{"formula": "Ruddlesden-Popper Ba2PbO4", "sg": "I4/mmm", "xc": "HSE", "theoretical minimum direct band gap [eV]": 3.28, "ρ [g/cm3]": 7.37, "observed": "density 7.34 g/cm³ (tetragonal)"}